Calculated properties

[GFN1-xTB (tight binding)] zinc-blende AlP [F-43m, #216], +1.5% uniaxial strain along [001], other dimensions held: strain energy Es = 1.485 meV/atom, uniaxial stress σ (positive in tension) = 1.445 GPa
[CHGNet 0.3.0 (machine-learned potential)] tetragonal GdCuSb2 [P4/nmm, #129], -1% biaxial strain in the (100) plane: strain energy Es = 0.888 meV/atom, ⟨σ∥⟩ (tension positive) = -0.632 GPa
[PET-MAD-S 1.6+D3(BJ) (machine-learned potential)] Al2TaNbO8 [Cm], -2% biaxial strain in the (001) plane: strain energy Es = 9.181 meV/atom, ⟨σ∥⟩ (tension positive) = -6.152 GPa
[PET-MAD-S 1.6 (machine-learned potential)] orthorhombic Cs2ZnBr4 [Pnma, #62], +0.5% uniaxial strain along [010]: strain energy Es = 0.060 meV/atom, uniaxial stress σ (positive in tension) = 0.093 GPa
[PBEsol] monoclinic Na5InGe2 [P21/m, #11], +1.6% uniaxial strain along [100], other dimensions held: strain energy Es = 0.504 meV/atom, uniaxial stress σ (positive in tension) = 0.442 GPa
[PET-MAD-S 1.6 (machine-learned potential)] tetragonal TiAl [P4/nmm, #129], +1% uniaxial strain along [110] (remark: doubtful: it relaxed to a cell whose proportions differ from the given one's by over 8%): strain energy Es = 0.570 meV/atom, uniaxial stress σ (positive in tension) = 0.889 GPa
[rigid-ion Morse (force field)] orthorhombic SnGe2SiO8 [Immm, #71], +1.5% uniaxial strain along [001]: strain energy Es = 2.456 meV/atom, uniaxial stress σ (positive in tension) = 5.251 GPa
[PBEsol] monoclinic Si [C2/m, #12], +1.2% uniaxial strain along [100]: strain energy Es = 1.050 meV/atom, uniaxial stress σ (positive in tension) = 1.389 GPa